Formula, Symmetry, System, Theory, Remark, Result
amorphous In-Ga-Zn oxide (In:Ga:Zn = 10:1:1), -, "In atom (bonded to 4 O at 2.01 to 2.10 Å), defect-free, quenched sample 4", r2SCAN with semicore states, "such values missed their lab check, which had only other elements; a learned potential made the glass", ¹¹⁵In NMR quadrupolar coupling parameter C_Q 370 MHz
non-crystalline InGaZnO4 formed by cooling at 3 kelvin per picosecond, -, "Ga atom (bonded to 4 O; 2.94 Å from the defect) at interstitial H (charge +1; as a hydroxyl; nearest metals Zn at 2.4 Å, In at 2.6 Å, In at 2.7 Å, In at 2.8 Å and In at 2.8 Å)", DFT-r2SCAN, such values missed their lab check; a learned potential made the glass, ⁷¹Ga quadrupolar coupling constant C_Q -9.8 MHz; electric field gradient asymmetry parameter 0.80
intermetallic Au3Cd5, I4/mcm, at the r2SCAN equilibrium geometry, PBEsol + Boltzmann transport with a constant mean free path, the same calculation in r2SCAN missed its lab check, single-band carrier concentration at 295 K from the absolute value of the mean RH 1.20 ×10²² cm⁻³; Hall mobility at 295 K divided by the mean free path in nm 2.30 cm²/Vs
surface reaction HCHO(ads) → HCO(ads) + H(ads) on C49-TiSi2(021) with Si termination (lattice parameters a < c < b), -, -, harmonic transition-state theory on rev-vdW-DF2, this method missed its lab check on barriers, "log10 of the site-normalized backward rate constant in s⁻¹ at unit coverages, 300 °C 7.0; base-10 logarithm of the reactive sticking coefficient at 300 °C 0.0"